DFT results

r²SCAN+rVV10 gives defect chalcopyrite cadmium thiogallate (#82) an enthalpy of formation of -0.8 eV/atom.
rev-vdW-DF2 gives Cl7Cs2O5Ta3 (#38) (no spin) an enthalpy of formation of -2.3 eV/atom.
DFT-PBE gives O2PtRb2 (#71) an enthalpy of formation of -1.0 eV/atom.
HSE06+D3 predicts that ordered Hg0.5Cd0.5O (#12) has an enthalpy of formation of -0.7 eV/atom.
DFT-r2SCAN gives RbKSi2 (C2/c) (no spin) an enthalpy of formation of -0.1 eV/atom.
r²SCAN+U predicts that Cs2SrCoO4 (P21/m) has an enthalpy of formation of -1.8 eV/atom.
DFT-r2SCAN gives CdMnS2 (#160) an enthalpy of formation of -0.9 eV/atom.
r²SCAN+rVV10 predicts that As2Mn2Sr (#139) has an enthalpy of formation of -0.9 eV/atom.
DFT-PBEsol predicts that F5SnTl3 (#79) has an enthalpy of formation of -1.8 eV/atom.
DFT-r2SCAN predicts that Al2Hf (#191) has an enthalpy of formation of -0.4 eV/atom.
DFT-r2SCAN predicts that NaO4Pd2 (#6) has an enthalpy of formation of -0.8 eV/atom.
DFT-r2SCAN predicts that Sr2LaGaS5 (Fmmm) has an enthalpy of formation of -2.0 eV/atom.
DFT-r2SCAN predicts that Co4O15Pr2Ra6 (#9) has an enthalpy of formation of -2.4 eV/atom.
r²SCAN+rVV10 gives AlClSe (#14) an enthalpy of formation of -1.4 eV/atom.
r²SCANh predicts that As3Cl2CsO4 (#1) has an enthalpy of formation of -1.4 eV/atom.
DFT-r2SCAN gives Ga2NiZn2 (#224) an enthalpy of formation of -0.1 eV/atom.
r²SCAN+U predicts that CrCsF6Na (#216) has an enthalpy of formation of -2.9 eV/atom.
DFT-r2SCAN gives Cs2NaP7 (Cm) an enthalpy of formation of -0.5 eV/atom.
r²SCAN+rVV10 predicts that defect chalcopyrite zinc thiogallate has an enthalpy of formation of -0.9 eV/atom.
r²SCAN+U gives FeIrO4 (#14) an enthalpy of formation of -1.2 eV/atom.
r²SCAN+rVV10 predicts that cubic potassium bismuthide (#225) has an enthalpy of formation of -0.5 eV/atom. In the lab, K3Bi (P63/mmc) shows a formation enthalpy of -226.4 kJ/mol.
DFT-r2SCAN predicts that ScMn6Ga6 (Amm2) has an enthalpy of formation of -0.3 eV/atom.
DFT-r2SCAN predicts that ordered W0.5Mo0.5 (#227) has an enthalpy of formation of 0.0 eV/atom.
DFT-r2SCAN predicts that CaOs2 (P63/mmc) has an enthalpy of formation of 0.1 eV/atom.